Calculated properties

compound & symmetry & system & method & remark & result \\
\hline
Al5P2As2Bi & R3m & -0.5% biaxial strain in the (0001) plane & PBEsol & - & volume per atom 23.2 Å³/atom \\
TlLi2P & Fm-3m & - & r2SCANh & - & theoretical VBM–CBM gap 0.38 eV \\
Al2CdSeTe3 & P1 & +1.5% uniaxial strain along [010] & HSE06 & - & theoretical VBM–CBM gap 2.46 eV \\
Pt3Si & Pm-3m & - & LDA & - & electronic DOS in a window of about ±0.2 eV centered on the Fermi energy 0.359 states/eV per atom; mean Fermi speed 3.384 10⁵ m/s \\
Nb2GaInMg4N8 & Pm & - & PBEsol & - & lowest q = 0 optical phonon frequency ν_opt (minus sign if imaginary) 105.4 cm-1; average high-frequency dielectric constant 5.877; zero-frequency electronic refractive index (directional average) 2.424 \\
CuAgBi2O4 & C2/m & - & PBEsol & - & shear sound speed (polycrystalline) 1.566 km/s; Debye temperature derived from elastic moduli 203.6 K \\
HfScMg & P3m1 & - & r2SCAN & doubtful & ab-plane electron-phonon resistivity at 300 K 107.1 micro-ohm cm; phonon-induced electrical resistivity in the c direction at 300 K 335.7 micro-ohm cm; λ_ep 0.437; electron mean free path at 300 K 2.108 nm \\
Al3MgBa & I-4m2 & -1% uniaxial strain along [100] & r2SCAN & - & c lattice constant 11.82 Å; crystal density 3.212 g cm⁻³; mean NN distance 2.903 Å; min. Ba–1NN distance 3.522 Å; longest center-to-vertex distance in the Ba coordination polyhedron 3.760 Å; mean transverse strain ε_trans 0.237 % \\